We ran DFT-PBEsol on an ordered alloy with Y on 1 of 8 Al sites in AlN (P63mc, no. 186) (wurtzite-type, uncharged Al7YN8 cell in space group P3m1, [0001] tensile loading with all other stresses relaxed to zero) (remark: not checked against measurements; earlier instabilities weren't tested) and found that its change in ideal tensile strength relative to the pure host is -27.5 %.

We ran RPBE on an ordered alloy with B on 1 of 32 Si sites in Si (Fd-3m, no. 227) (I-43m Si31B cell, zero net charge, [111] tensile loading, transverse and shear stresses relaxed) (remark: not checked against measurements; earlier instabilities weren't tested) and found that its change in ideal tensile strength relative to the pure host is 2.7 %.